First-principles data

compound & space group & case & method & remark & result \\
\hline
amorphous indium gallium zinc oxide with an atomic ratio of In:Ga:Zn = 2:1:3 & - & O atom (bonded to 1 In, 1 Ga and 1 Zn at 1.89 to 2.10 Å), non-defective cell, melt-quench realization 5 & LAK on r²SCAN geometries & such values missed their lab check; a learned potential made the glass & ¹⁷O NMR quadrupolar coupling parameter C_Q 4.91 MHz \\
Pd diffusion along the coincidence interface of Cu(111) with β-Si3N4(0001) & - & 9:1 lattice match, 0° rotation, strains of -0.3% and -0.3% in Si3N4 & PBEsol & the same calculation in r2SCAN missed its lab check; an idealized interface & [-101] diffusion activation energy, migration plus any defect formation 1.97 eV; [1-21] diffusion activation energy, migration plus any defect formation 1.97 eV \\
HfZrO4 & Pc & Ta on Hf's site next to interstitial H, an ordered alloy, in its lowest form at each charge & DD-r²SCAN & the supercell may bias an open shell's anisotropy; not checked against measurements & lowest principal value of the elastic dipole tensor for q = -1, EF = E_VBM (positive = expansive) -3.1 eV; middle principal elastic dipole moment at charge -1, Fermi level at VBM (sign convention: positive expands the crystal) 0.6 eV; P1 in the -1 charge state for EF = Ev (elastic dipole principal values ordered P1 ≥ P2 ≥ P3, positive for dilatation of the crystal) 10.7 eV \\
Si–Si bond of the Si cluster SiH(OH)2–SiH3 oxidized by aqueous CH3C(O)OOH in the presence of HF & - & 3 extra waters included explicitly, relative to the preassociated etchant at 1 M, multistep oxidation path & r²SCAN-D4/SMD//B3LYP-D4 & this method missed its lab check; in ωB97M-V/SMD it lies below a neighboring minimum, so is no barrier from that side & free energy of TS1 (Si–O formation with H transfer) relative to the isolated reactants at 25 °C 51.7 kJ mol⁻¹; G(TS2) − G(separated reactants) for H transfer at 25 °C 46.0 kJ mol⁻¹ \\
a free-standing (0001) film of 7 cation layers cut from α (corundum, R-3c) Al2O3 & - & indexed on a 4.8 × 4.8 × 13.0 Å cell, 2×2 cell, bare, doped with 2 Ca for Al and 1 O vacancy per 78 Å² cell, dopants in the outermost cation layer & PBEsol on r²SCAN+rVV10 geometries & the same calculation in r2SCAN+rVV10 missed its lab check; includes a lasting rearrangement of the host with the dopants in the middle & Ca segregation energy relative to the film centre, negative when favourable -1.543 eV per Ca \\
clean GaAs(110) surface & - & Al atom (bonded to 3 C, and to As of the surface) of intact adsorbed AlEt3, 0.74 nm⁻² coverage & PBEsol ΔSCF on r²SCAN+rVV10 geometries & not checked against measurements; partly dissociated, with a bond stretched by over 18% & ΔEB(Al 2p3/2) vs. gas-phase Al(C2H5)3 (Al bonded to 3 C) -0.89 eV \\
amorphous indium gallium zinc oxide with an atomic ratio of In:Ga:Zn = 1:4:1 & - & O atom (bonded to 3 Ga; 3.54 Å from the defect) at an O vacancy (charge 0; the missing O was bonded to 3 Ga; nearest metals Ga at 1.2 Å, Ga at 1.7 Å, Ga at 3.0 Å, Zn at 3.1 Å and Ga at 3.5 Å) & r2SCAN & such values missed their lab check; a learned potential made the glass & ¹⁷O NMR quadrupolar coupling parameter C_Q 5.31 MHz; asymmetry ηQ of the quadrupole coupling tensor 0.64 \\
diffusion of the interstitial Al along the Σ3 (111)[1-10] symmetric tilt grain boundary in rock-salt TiN & - & - & r2SCAN & not checked against measurements & defect formation energy at the boundary minus that of the same defect in bulk TiN -0.22 eV \\
(Gd, H) co-doped anatase TiO2 (1 Gd_Ti + 1 H_i in 16 f.u.) & - & unstressed, most stable arrangement identified, Pm space group & PBEsol & not checked against measurements & lowest optical phonon frequency ω(Γ) for the 49-atom cell with no LO-TO correction 41 cm⁻¹; highest long-wavelength optical phonon frequency (49-atom cell, no longitudinal-transverse splitting) 3447 cm⁻¹ \\
ZnInGaO4 (indium gallium zinc oxide) & R3m, #160 & Rh substituting for In, ordered supercell, charge state 0, 1E+20 defects/cc, isotropic average & HSE06 (partly with r²SCAN force constants) + T-matrix and Boltzmann transport & the same calculation in r2SCAN missed its lab check; the real, disordered material conducts heat much less well; probably a little high, from the phonon mesh & reduction in lattice thermal conductivity at room temperature 4.8 %; extra thermal resistivity at room temperature 2.0 m K/kW \\
elementary step CH3CH2I* → CH2CH2I* + H* on the Ir(111) surface precovered by 2.5 Me-amd nm⁻² & - & 1.61 nm² cell, Me-amd: N,N'-dimethylacetamidinate & RPBE//rev-vdW-DF2 & not checked against measurements & ΔE of reaction with adsorbates at infinite separation 0.10 eV \\
hydroxylated m-HfO2(001) surface with 7.6 nm⁻² of bridging OH & - & reaction O-H* + (O)2Zr(C5H5)(NMe2)* → (O)3Zr(C5H5)* + HNMe2 (later ligand exchange; following O-H* + ZrCp(NMe2)3 → O-Zr(C5H5)(NMe2)2* + HNMe2 and then O-H* + O-Zr(C5H5)(NMe2)2* → (O)2Zr(C5H5)(NMe2)* + HNMe2; the grafted Zr is bonded to three O of the surface), simulation cell of area 1.06 nm² & r²SCAN+rVV10 & - & saddle-point distance R(H···N) of the bond formed in the reaction 1.43 angstrom; TS bond length of the scissile O-H bond 1.11 angstrom; TS bond length of the scissile Hf-N bond 3.39 angstrom; TS bond length of the scissile Zr-N bond 2.27 angstrom; lower bound on the magnitude of the unstable-mode frequency at the transition state 330 cm⁻¹ \\